Computed values

With HSE06, we obtain for an In dangling bond (back-bonded to two P and one O) near the Al2O3/In-terminated InP(001) interface (distance into InP from interface 1: 0.4 Å (upper cation-terminated (001) face of InP, Al2O3 overlayer)) (remark: one site in one model; this method missed its lab check) an isotropic 115In hyperfine splitting constant of the atom bearing the most spin density, in the 0 charge state of 5684.7 MHz.

With HSE06, we obtain for hafnium on the zinc site with added hydrogen near the interface of a-Al2O3 on a-InGaZn4O7 (in the amorphous InGaZn4O7, 2.3 Å away from interface 1) (remark: one site in one model; this method missed its lab check) an isotropic 115In hyperfine splitting constant of the atom bearing the most spin density, in the +2 charge state of 4495.4 MHz.

With HSE06, we obtain for an As vacancy near the interface of Al2O3 on cation-terminated In0.5Ga0.5As(001) ((2 Ga, 2 In)-coordinated site in In0.5Ga0.5As, d = 4.8 Å from interface 2, lower cation-terminated (001) face in contact with Al2O3) (remark: one site in one model; this method missed its lab check) an isotropic 115In hyperfine splitting constant of the atom bearing the most spin density, in the +2 charge state of 1758.0 MHz.

With HSE06, we obtain for near-interfacial V_O defect with one H atom added, a-Al2O3 on a-In3GaZn2O8 (in the amorphous In3GaZn2O8, 2.6 Å away from interface 1) (remark: one site in one model; the passivant doesn't stay bonded at the defect; this method missed its lab check) an isotropic 115In hyperfine splitting constant of the atom bearing the most spin density, in the +2 charge state of 6542.2 MHz.